YLuCl2F4 (I4/mmm, No. 139) | PET-MAD-S 1.6 (machine-learned potential) (remark: doubtful: the cell and its end members may not have kept one structure) | energy relative to the composition-weighted average of YLuF6 and YLuCl6 in their Fm-3m forms: -29.34 meV atom⁻¹